Computed values

Task: estimate the HSE06 on r2SCAN geometries result for Se on N's site at the threading screw (c-type) dislocation in AlN (P63mc) (Burgers vector [0001], line along [0001], lowest core structure found, one defect per 10.0 Å of line) (remark: the same calculation in r2SCAN missed its lab check in Si).
Answer: Eb to the dislocation (q = +1, Eb > 0 attractive) 4.17 eV and Eb to the dislocation (q = 0, Eb > 0 attractive) 5.49 eV

Task: estimate the DFT (r2SCAN) result for Se_Si at the 60° perfect dislocation in silicon (Fd-3m) (Burgers vector 1/2⟨110⟩, line along ⟨110⟩, glide plane (111), core structure: glide set, with a 5/7 ring and its core atoms paired along the line, one defect per 15.4 Å of line) (remark: this method missed its lab check; the clean dislocation would itself be charged).
Answer: segregation energy from the bulk (charge state +1) to the dislocation core (charge state 0), Fermi level at mid-gap, sign chosen so that positive means attraction 1.32 eV

Task: estimate the HSE06 on r2SCAN geometries result for N_P substitutional defect at a 30° Shockley partial with P core in indium(III) phosphide (F-43m) (Burgers vector 1/6⟨112⟩, line along ⟨110⟩, glide plane (111), core structure: glide set, with its core atoms paired along the line, one defect per 16.7 Å of line) (remark: the same calculation in r2SCAN missed its lab check in Si).
Answer: Eb to the dislocation (q = 0, Eb > 0 attractive) 0.52 eV

Task: estimate the dielectric-dependent r2SCAN hybrid on r2SCAN geometries result for Si on P's site at the P core of the Lomer edge dislocation in GaP (F-43m) (Burgers vector 1/2⟨110⟩, line along ⟨110⟩, glide plane (001), core structure: 5/7 ring, one defect per 15.4 Å of line) (remark: the same calculation in r2SCAN missed its lab check in Si; includes the potential of a charged line, which depends on the cell; the crystal between the cell's cores is strongly sheared).
Answer: Eb to the dislocation (q = -1, Eb > 0 attractive) 1.02 eV

Task: estimate the HSE06 on r2SCAN geometries result for interstitial Cu at the perfect basal screw dislocation in GaN (P63mc) (Burgers vector 1/3⟨11-20⟩, line along ⟨11-20⟩, core structure: shuffle set, in the middle of a six-membered ring, one defect per 12.7 Å of line) (remark: the same calculation in r2SCAN missed its lab check in Si; the core shifts or is rebuilt, so it depends on the defects' spacing).
Answer: Eb to the dislocation (Eb > 0 attractive), EF − E_VBM = 0.16 eV 2.45 eV and Eb to the dislocation (Eb > 0 attractive), EF − E_VBM = 2.98 eV 2.50 eV

Q: What does DFT (r2SCAN) give for Sb on As's site at the As core of the 90° Shockley partial in GaAs (F-43m) (Burgers vector 1/6⟨112⟩, line along ⟨110⟩, glide plane (111), core structure: glide set, with the double-period reconstruction, one defect per 16.0 Å of line) (remark: this method missed its lab check in Si)?
A: The Eb to the dislocation (q = 0, Eb > 0 attractive) is 0.35 eV.

Task: estimate the dielectric-dependent r2SCAN hybrid on r2SCAN geometries result for O interstitial at the Ga-core 30° Shockley partial dislocation in gallium antimonide (F-43m) (Burgers vector 1/6⟨112⟩, line along ⟨110⟩, glide plane (111), core structure: glide set, with its core atoms paired along the line, one defect per 17.3 Å of line) (remark: the same calculation in r2SCAN missed its lab check in Si; an electronic state is unsure).
Answer: Eb to the dislocation (q = 0, Eb > 0 attractive) 1.09 eV

Q: What does dielectric-dependent r2SCAN hybrid on r2SCAN geometries give for O_As substitutional defect at a 90° Shockley partial with As core in aluminum arsenide (F-43m) (Burgers vector 1/6⟨112⟩, line along ⟨110⟩, glide plane (111), core structure: glide set, with the double-period reconstruction, one defect per 16.1 Å of line) (remark: the same calculation in r2SCAN missed its lab check in Si; includes the potential of a charged line, which depends on the cell)?
A: The segregation energy from the bulk (charge state +1) to the dislocation core (charge state -1), Fermi level at mid-gap, sign chosen so that positive means attraction is 2.64 eV.

Task: estimate the RPBE on PBEsol geometries result for Ar on Ag's site at the 1/2⟨110⟩ edge dislocation in Ag (Fm-3m) (Burgers vector 1/2⟨110⟩, line along ⟨112⟩, glide plane (111), one defect per 9.9 Å of line) (remark: the same calculation in r2SCAN missed its lab check).
Answer: binding energy to the dislocation (positive = attractive) 0.49 eV

Q: What does dielectric-dependent r2SCAN hybrid on r2SCAN geometries give for C_i at the core of the undissociated screw dislocation in germanium (Fd-3m) (Burgers vector 1/2⟨110⟩, line along ⟨110⟩, core structure: glide set, reconstructed with a double period, one defect per 16.1 Å of line) (remark: the same calculation in r2SCAN missed its lab check in Si; an electronic state is unsure)?
A: The Eb to the dislocation (q = 0, Eb > 0 attractive) is 2.32 eV.

Task: estimate the DFT (r2SCAN) result for Cu_Si at the Si core of the basal-plane 90° Shockley partial dislocation in silicon carbide (P63mc) (4H polytype, Burgers vector 1/3⟨1-100⟩, line along ⟨11-20⟩, glide plane (0001), core structure: glide set, with the single-period reconstruction, one defect per 12.3 Å of line) (remark: this method missed its lab check in Si).
Answer: Eb to the dislocation (q = -1, Eb > 0 attractive) 2.79 eV, Eb to the dislocation (q = +1, Eb > 0 attractive) 3.77 eV and Eb to the dislocation (q = 0, Eb > 0 attractive) 2.92 eV

Q: What does dielectric-dependent r2SCAN hybrid on r2SCAN geometries give for Si_C at a Lomer edge dislocation in carbon (Fd-3m) (Burgers vector 1/2⟨110⟩, line along ⟨110⟩, glide plane (001), core structure: 5/7 ring, one defect per 10.1 Å of line) (remark: the same calculation in r2SCAN missed its lab check in Si; the crystal between the cell's cores is strongly sheared)?
A: The Eb to the dislocation (q = 0, Eb > 0 attractive) is 4.54 eV.